First-principles data

We ran r2SCAN+rVV10 on amorphous Al0.58Si0.25Ti0.11La0.06O1.68 (remark: a learned potential made the glass) and found that its density is 3.27 g/cm3.
When amorphous Te0.85Sb0.15 is calculated with a learned potential, the density is 6.072 g/cm3, the number density n is 28.857 atoms/nm³ and the average coordination is 3.050.
When amorphous Co0.77Ta0.14P0.09 is calculated with r2SCAN meta-GGA (remark: a learned potential made the glass; some cells are partly ordered), the density is 10.4 g/cm3.
When amorphous Si0.49Al0.34Ca0.17O1.66 is calculated with r2SCAN+rVV10 (remark: a learned potential made the glass), the density is 2.63 g/cm3.